{"compound": "Si2GeO6", "space_group": "Cm", "method": "HSE06", "energy of mixing ΔE_mix (reference states: GeO2 and SiO2, both in space group C2/m) [meV atom⁻¹]": 25.79}